crystal, space group, functional, remark, result
NiCoGaO4, #91, r2SCAN+U, -, modulus of the cobalt nuclear quadrupole coupling e²Qq/h 14.9 MHz; maximum cobalt nuclear quadrupole resonance (NQR) frequency 3.20 MHz; main component V_zz of the EFG tensor at Ga -2.21 ×10²¹ V/m²; Ga-site field-gradient asymmetry parameter 0.96; modulus of the gallium nuclear quadrupole coupling e²Qq/h 9.13 MHz; maximum gallium nuclear quadrupole resonance (NQR) frequency 5.22 MHz
Au4In3Sb, Pmm2, r²SCAN, -, real part ε_1 of the complex permittivity for 633 nm light -26; imaginary part of the relative permittivity at 633 nm 21
Ca2NiAu3Al4, #115, r²SCAN, -, atomic volume 19.2 A^3/atom
CaYCuAs2, #186, r²SCAN, -, bulk modulus divided by modulus of rigidity 1.50; longitudinal wave velocity 5.14 km/s; transverse wave speed c_T 3.05 km/s; average sound velocity 3.38 km/s; T_Debye 360 K; minimum lattice thermal conductivity κ_min 0.80 W m-1 K-1
PuSb2 (plutonium diantimonide), #64, r2SCAN+rVV10, -, atomic volume 27.8 A^3/atom
Ti7NiC5, #63, r²SCAN, -, atomic volume 11.3 A^3/atom
TiNb14Ir, #65, r²SCAN, -, Ti 3d PDOS at E_F (states/eV/Ti atom) 1.70; Nb 4d PDOS at E_F (states/eV/Nb atom) 1.00; Ir 5d PDOS at E_F (states/eV/Ir atom) 0.32
Y2Ni2Rh5Zn, P4/mbm, r²SCAN, -, reflectance at 450 nm 57 %; reflectance at 550 nm 62 %; reflectance at 633 nm 67 %; reflectance at 650 nm 67 %
ScZrCSe, #186, r²SCAN, -, density of electronic states at ε_F 0.45 per eV per atom
SrRuAsF, #129, r²SCAN, "metallic, and in good metals electrons carry most of the heat", bulk modulus divided by modulus of rigidity 1.86; longitudinal wave velocity 4.74 km/s; transverse wave speed c_T 2.65 km/s; average sound velocity 2.95 km/s; T_Debye 333 K; minimum lattice thermal conductivity κ_min 0.80 W m-1 K-1
C11H12N2O, #4, r2SCAN+rVV10, -, ⟨V_Bader⟩(C) 9.9 Å3; ⟨V_Bader⟩(H) 6.2 Å3; ⟨V_Bader⟩(O) 16.8 Å3; ⟨V_Bader⟩(N) 13.2 Å3
MgHgBr4, R-3m, r2SCAN+rVV10, -, hole effective mass m_h* in the (001) plane 1.6 m_0
Ca8Zn2Sn, #44, r²SCAN, -, theoretical energy gap 0.00 eV
C2H6Cl4STe, #14, r2SCAN+rVV10, -, VB1–VB2 splitting 0.00 eV
ZnVSi2O6, #15, r2SCAN+U, -, elastic modulus c11 171 GPa; elastic modulus c12 79.0 GPa; elastic modulus c13 58.7 GPa; elastic modulus c22 149 GPa; elastic modulus c23 74.8 GPa; elastic modulus c33 303 GPa
ZrTi2Ni4As4, #6, r²SCAN, -, ⟨V_Bader⟩(Zr) 13.2 Å3; ⟨V_Bader⟩(Ti) 10.2 Å3; ⟨V_Bader⟩(Ni) 12.7 Å3; ⟨V_Bader⟩(As) 20.1 Å3